Formula & Symmetry & Case & Functional & Result \\
\hline
Al$_2$O$_5$Sn & P2/m & temperature: 300, grain: 20 & Boltzmann equation in r2SCAN & mean lattice thermal conductivity at 300 K by the Boltzmann equation in r2SCAN 25.44 W/(m K); lattice thermal conductivity in its worst direction at 300 K by the Boltzmann equation in r2SCAN 14.82 W/(m K); ratio of the best direction's lattice thermal conductivity to the worst's at 300 K by the Boltzmann equation in r2SCAN 2.72; mean width of the phonons, as a share of their frequency, at 300 K by the Boltzmann equation in r2SCAN 0.86 %; share of the lattice thermal conductivity that is tunnelling between modes at 300 K by the Boltzmann equation in r2SCAN 0.71 %; mean lattice thermal conductivity in r2SCAN at 300 K in grains of 20 nm 8.6 W/(m K) \\
Cs$_4$Hg$_3$Se$_{12}$Sn$_2$Zn$_3$ & C2/c & temperature: 300 & Boltzmann equation in PET-MAD, on a structure that the potential relaxed and DFT didn't & mean lattice thermal conductivity at 300 K by the Boltzmann equation in a learned potential 0.38 W/(m K); lattice thermal conductivity in its best direction at 300 K by the Boltzmann equation in a learned potential 0.44 W/(m K); lattice thermal conductivity in its worst direction at 300 K by the Boltzmann equation in a learned potential 0.28 W/(m K); ratio of the best direction's lattice thermal conductivity to the worst's at 300 K by the Boltzmann equation in a learned potential 1.60; mean lattice thermal conductivity with one isotope of each element at 300 K by the Boltzmann equation in a learned potential 0.38 W/(m K); mean width of the phonons, as a share of their frequency, at 300 K by the Boltzmann equation in a learned potential 5.10 % \\
Br$_4$Cl$_2$Fe$_4$O$_{10}$PbSr$_6$ & P$\bar{4}$m2 & (001) facet & r2SCAN+U & surface energy 0.05 J/m² \\
Na5Mn2AlF12 & P21/c & - & r2SCAN+U & lowest optical vibration 52 cm⁻¹ \\